| crystal | symmetry | case | method | remark | typical Y–Y nearest-neighbor distance [Å] | typical distance d(Y–Al) to the closest Al atom [Å] | typical Al–Al nearest-neighbor distance [Å] |
|---|---|---|---|---|---|---|---|
| Al₃Y | P6₃/mmc | atomic site-swapping disorder, S_LRO = 0.75, versus 1 for the ordered crystal and 0 for random site occupancy | PBEsol | the lattice partly rebuilt itself on relaxing | 3.73 | 2.97 | 2.72 |